Calculated properties

formula & symmetry & method & result \\
\hline
Ti$_{3}$Pt$_{3}$Zn$_{2}$ & Immm & r²SCAN & mean Bader charge (Ti) 1.38 e; mean Bader charge (Pt) -1.44 e; mean Bader charge (Zn) 0.10 e \\
LaFeSb$_{2}$ & Pmma & r²SCAN & mean Bader charge (La) 1.50 e; mean Bader charge (Fe) 0.24 e; mean Bader charge (Sb) -0.87 e \\
CaAlGe & P6$_{3}$/mmc & r²SCAN & mean Bader charge (Ca) 1.35 e; mean Bader charge (Al) 1.01 e; mean Bader charge (Ge) -2.36 e \\
CaMo$_{2}$O(PO$_{4}$)$_{2}$ & Pnma & r²SCAN+U & mean Bader charge (Ca) 1.69 e; mean Bader charge (Mo) 2.04 e; mean Bader charge (P) 3.88 e; mean Bader charge (O) -1.50 e \\
bismuth oxide & Pm & r²SCAN & mean Bader charge (Bi) 1.87 e; mean Bader charge (O) -1.24 e \\
tristrontium diantimonide & P$\bar{3}$m1 & r²SCAN+rVV10 & mean Bader charge (Sr) 1.38 e; mean Bader charge (Sb) -2.06 e \\
TiV$_{2}$Al$_{4}$ & I4/mmm & r²SCAN & mean Bader charge (Ti) 1.19 e; mean Bader charge (V) 0.21 e; mean Bader charge (Al) -0.40 e \\
AuAlSe$_{2}$ & I$\bar{4}$2m & r²SCAN+rVV10 & mean Bader charge (Au) -0.09 e; mean Bader charge (Al) 2.16 e; mean Bader charge (Se) -1.04 e \\
Sr$_{3}$La$_{3}$Au$_{4}$ & Amm2 & r²SCAN & mean Bader charge (Sr) 1.04 e; mean Bader charge (La) 1.30 e; mean Bader charge (Au) -1.76 e \\
Sr2NiAuSn4 & Amm2 & r²SCAN & mean Bader charge (Sr) 1.40 e; mean Bader charge (Ni) -0.59 e; mean Bader charge (Au) -1.18 e; mean Bader charge (Sn) -0.26 e \\
RbAuPaSe$_{3}$ & Cmcm & r²SCAN+rVV10 & mean Bader charge (Rb) 0.81 e; mean Bader charge (Au) -0.19 e; mean Bader charge (Pa) 2.08 e; mean Bader charge (Se) -0.90 e \\
Rb2GaPu3O12 & C2/m & r²SCAN+U & mean Bader charge (Rb) 0.92 e; mean Bader charge (Ga) 2.07 e; mean Bader charge (Pu) 2.75 e; mean Bader charge (O) -1.01 e \\
CaMgCu$_{10}$ & Pmmm & r²SCAN & mean Bader charge (Ca) 1.39 e; mean Bader charge (Mg) 1.59 e; mean Bader charge (Cu) -0.30 e \\
Mn$_{3}$Co$_{4}$Ge$_{6}$ & Cmm2 & r²SCAN & mean Bader charge (Mn) 0.53 e; mean Bader charge (Co) -0.15 e; mean Bader charge (Ge) -0.17 e \\
YSn & Cmcm & r²SCAN & mean Bader charge (Y) 1.53 e; mean Bader charge (Sn) -1.53 e \\
CaSb$_{2}$F$_{12}$ & C2 & r²SCAN+rVV10 & mean Bader charge (Ca) 1.73 e; mean Bader charge (Sb) 3.40 e; mean Bader charge (F) -0.71 e \\